{"formula": "clean Co(0001)", "case": "surface Co atom (bonded to 9 Co, and to Mo of the adsorbate; level with the adsorbate-free surface's top heavy atom; one of 2 alike) beside the adsorbed product of the step MoCl3* → MoCl2* + Cl* (earlier: MoCl5 dissociates at its bond to Cl, then the fragment gives Cl to the face), θ = 1.19 nm⁻²", "xc": "RPBE ΔSCF on r2SCAN+rVV10 geometries", "remark": "its lab check passed, but had no case like this; the product may have lower forms; about the mean of a spin-split line", "core-level Co 2p3/2 binding-energy shift (relative to the substrate's own line) [eV]": 0.33}